formula	method	result
cyclic fragment cyclo[CH(SiH2)CHCHCHCH] on Ru/Si-terminated RuSi(110) with CsCl-type structure	rev-vdW-DF2	minimum adsorbate–surface Si–Ru distance 2.40 Å; nearest-neighbour distance from adsorbate Si to surface Si 2.65 Å; minimum adsorbate–surface H–Ru distance 1.75 Å; minimum adsorbate–surface C–Ru distance 2.27 Å; r_max(Si–H), adsorbate-internal bonds 1.72 Å; silicon–carbon bond length in the adsorbate 1.96 Å
Si adatom on Ru(0001)	rev-vdW-DF2	minimum adsorbate–surface Si–Ru distance 2.36 Å